First-principles data

Calculations on the ferroelectric orthorhombic zirconium dioxide (100) surface (5.3 Å thick) with r²SCAN yield a mean nearest-neighbour (NN) spacing of 2.012 Å, a film thickness (nucleus to nucleus) of 4.517 Å and a shortest interatomic contact of 2.008 Å.
With PBEsol, we obtain for the MgAgAs-type LuNiSb (110) surface (4.4 Å thick) a mean nearest-neighbour (NN) spacing of 2.510 Å, a film thickness (nucleus to nucleus) of 2.292 Å and a shortest interatomic contact of 2.450 Å.
Calculations on the fcc nickel (110) surface (8.6 Å thick) with PBEsol yield a mean nearest-neighbour (NN) spacing of 2.384 Å, a film thickness (nucleus to nucleus) of 7.163 Å and a shortest interatomic contact of 2.367 Å.
With PBE, we obtain for the (010) surface of PbSnTe2 [C2/m] (11.5 Å film) a mean nearest-neighbour (NN) spacing of 3.103 Å, a film thickness (nucleus to nucleus) of 9.167 Å and a shortest interatomic contact of 3.031 Å.
With PBEsol, we obtain for the GeSiTi (110) surface [F222] (4.2 Å thick) a mean nearest-neighbour (NN) spacing of 2.501 Å, a film thickness (nucleus to nucleus) of 3.219 Å and a shortest interatomic contact of 2.494 Å.
Calculations on the BiGaZr2 (010) surface [Amm2] (5.9 Å thick) with PBEsol yield a mean nearest-neighbour (NN) spacing of 2.793 Å, a film thickness (nucleus to nucleus) of 4.492 Å and a shortest interatomic contact of 2.702 Å.
Calculations on the Ge2Ni2Sr (101) surface [I4/mmm] (7.7 Å thick) with PBEsol yield a mean nearest-neighbour (NN) spacing of 2.419 Å, a film thickness (nucleus to nucleus) of 6.538 Å and a shortest interatomic contact of 2.261 Å.
With r²SCAN, we obtain for the ordered In0.5Al0.5N (010) surface [Pna21] (10.0 Å thick) a mean nearest-neighbour (NN) spacing of 1.915 Å, a film thickness (nucleus to nucleus) of 8.586 Å and a shortest interatomic contact of 1.782 Å.
With PBE, we obtain for the D019 Co3W (0001) surface (6.1 Å thick) a mean nearest-neighbour (NN) spacing of 2.480 Å, a film thickness (nucleus to nucleus) of 4.049 Å and a shortest interatomic contact of 2.462 Å.
Calculations on the (010) surface of M'-YTaO4 [P2/c] (11.1 Å film) with PBE yield a mean nearest-neighbour (NN) spacing of 1.972 Å, a film thickness (nucleus to nucleus) of 10.12 Å and a shortest interatomic contact of 1.856 Å.
Calculations on the monoclinic silver(I) telluride (010) surface (4.5 Å thick) with PBE yield a mean nearest-neighbour (NN) spacing of 2.733 Å, a film thickness (nucleus to nucleus) of 3.426 Å and a shortest interatomic contact of 2.688 Å.
Calculations on a 2D sheet of BiSbTe3 [P21/m] (1 layer thick) with PBE+D3(BJ) yield a mean nearest-neighbour (NN) spacing of 3.024 Å, a vertical height h between the lowest and highest atoms of 7.509 Å, a length of lattice vector a of 4.287 Å and a length of lattice vector b of 7.435 Å.
Calculations on the (001) surface of rock-salt YSb [Fm-3m] (15.3 Å film) with PBEsol yield a mean nearest-neighbour (NN) spacing of 3.022 Å, a film thickness (nucleus to nucleus) of 12.47 Å and a shortest interatomic contact of 2.968 Å.
Calculations on a 2D sheet of I-copper tungsten sulfide [I-42m] (4-layer-thick film) with r²SCAN+D3(BJ) yield a mean nearest-neighbour (NN) spacing of 2.251 Å, a vertical height h between the lowest and highest atoms of 17.77 Å and a mean interlayer distance of 5.063 Å.
Calculations on a 2D sheet of ordered Al0.875Ga0.125Te0.5Se0.5 with PBEsol yield a mean nearest-neighbour (NN) spacing of 2.539 Å, a vertical height h between the lowest and highest atoms of 5.072 Å, a length of lattice vector a of 7.786 Å, an avg. distance from Ga to its 4 NNs of 2.605 Å and an avg. distance from Al to its 4 NNs of 2.553 Å.
Calculations on a sheet of B2CSe [R3m] (2 layers) with rev-vdW-DF2 yield a mean nearest-neighbour (NN) spacing of 1.745 Å, a vertical height h between the lowest and highest atoms of 8.752 Å and a mean interlayer distance of 5.932 Å.
Calculations on the ferroelectric lithium tantalate (11-20) surface (7.8 Å thick) with PBE yield a mean nearest-neighbour (NN) spacing of 1.914 Å, a film thickness (nucleus to nucleus) of 7.829 Å and a shortest interatomic contact of 1.804 Å.
Calculations on the (001) surface of MgCuO2 [I41/amd] (6.8 Å film) with LDA yield a mean nearest-neighbour (NN) spacing of 2.001 Å, a film thickness (nucleus to nucleus) of 4.647 Å and a shortest interatomic contact of 2.000 Å.
Calculations on a (110) film of ZnO (about 10 Å thick, with Cd for the outermost Zn) with PBE yield a mean nearest-neighbour (NN) spacing of 2.013 Å, a vertical height h between the lowest and highest atoms of 8.632 Å and a distance from a substituted site to the nearest host atom in the film of 2.133 Å.
With PBE, we obtain for a (110) thin film of iron mononitride (roughly 9 Å in thickness, outermost Fe sites occupied by Ni) a mean nearest-neighbour (NN) spacing of 1.789 Å, a vertical height h between the lowest and highest atoms of 7.489 Å and a distance from a substituted site to the nearest host atom in the film of 1.781 Å.
With PBEsol, we obtain for the ordered Cd0.5Hg0.5S (11-20) surface [P3m1] (4.1 Å thick) a mean nearest-neighbour (NN) spacing of 2.441 Å, a film thickness (nucleus to nucleus) of 2.476 Å and a shortest interatomic contact of 2.437 Å.
With PBE, we obtain for the (100) surface of D023 ZrAl3 [I4/mmm] (8.0 Å film) a mean nearest-neighbour (NN) spacing of 2.834 Å, a film thickness (nucleus to nucleus) of 6.324 Å and a shortest interatomic contact of 2.793 Å.
Calculations on the (010) surface of KEuAu2Al2 [Cm] (9.7 Å film) with PBE yield a mean nearest-neighbour (NN) spacing of 2.775 Å, a film thickness (nucleus to nucleus) of 8.869 Å and a shortest interatomic contact of 2.537 Å.
With PBE, we obtain for the (11-20) surface of NiCuAl [P3m1] (5.4 Å film) a mean nearest-neighbour (NN) spacing of 2.405 Å, a film thickness (nucleus to nucleus) of 4.271 Å and a shortest interatomic contact of 2.329 Å.